Crystal; Space group; Theory; Theoretical Eg (direct) [eV]; Theoretical E_gap with SO coupling [eV]
C16H16BrNO2; P-1; hybrid DFT (HSE06); 4.23; 4.16